DFT results

Calculations on Sc2FeGe4Sn2 (I4/mmm) with PBEsol yield an E<sub>f</sub> of -0.34 eV atom⁻¹. With optB86b-vdW, we obtain for triclinic C<sub>18</sub>H<sub>12</sub>AuS<sub>12</sub> (P-1) (remark: doubtful: it includes the strain energy of another functional's geometry) an E<sub>f</sub> of 0.05 eV atom⁻¹. Calculations on monoclinic Pt<sub>2</sub>Cu<sub>3</sub>Au<sub>3</sub> intermetallic (P2/m) with PBEsol yield an E<sub>f</sub> of -0.04 eV atom⁻¹. With PBEsol, we obtain for CeZnGe (P63/mmc) an E<sub>f</sub> of -0.56 eV atom⁻¹. Calculations on PdAg4Zn4 (I4/mmm) with HSE06 yield an E<sub>f</sub> of -0.17 eV atom⁻¹. Calculations on cubic WMn<sub>2</sub> intermetallic (Fd-3m) with r2SCAN yield an E<sub>f</sub> of 0.24 eV atom⁻¹. With r2SCAN, we obtain for monoclinic Au<sub>2</sub>Nb<sub>2</sub>SeS<sub>5</sub> (Cm) an E<sub>f</sub> of -0.71 eV atom⁻¹. With SevenNet-0 (machine-learned potential), we obtain for Ba2Pd4Zn3Ga (P-4m2) an E<sub>f</sub> of -0.59 eV atom⁻¹. Calculations on tetragonal calcium iron platinum silicide CaFePtSi<sub>2</sub> (I-4m2) with r2SCAN yield an E<sub>f</sub> of -0.65 eV atom⁻¹. Calculations on RhPdNi2Ge2 (P4mm) with r2SCAN yield an E<sub>f</sub> of -0.45 eV atom⁻¹. With LAK, we obtain for trigonal Ba<sub>3</sub>Ga<sub>3</sub>Si<sub>2</sub>SbO<sub>14</sub> (P321) (remark: doubtful: it includes the strain energy of another functional's geometry) an E<sub>f</sub> of -2.79 eV atom⁻¹. Calculations on monoclinic Fe<sub>3</sub>Pb<sub>4</sub> intermetallic (C2/m) with PET-OMat-S (machine-learned potential) yield an E<sub>f</sub> of 0.35 eV atom⁻¹. Calculations on tetragonal Ti<sub>6</sub>IrCu intermetallic (I4/mmm) with PBEsol yield an E<sub>f</sub> of -0.30 eV atom⁻¹. With MS-B86bl, we obtain for LiAg2NbSe4 (P-42m) an E<sub>f</sub> of -0.64 eV atom⁻¹. With PET-OMat-S (machine-learned potential), we obtain for tetragonal iron palladium arsenide FePdAs (P4/nmm) an E<sub>f</sub> of -0.23 eV atom⁻¹. Calculations on rhombohedral W<sub>2</sub>Co<sub>3</sub>Cu intermetallic (R-3m) with mBEEF yield an E<sub>f</sub> of 0.12 eV atom⁻¹.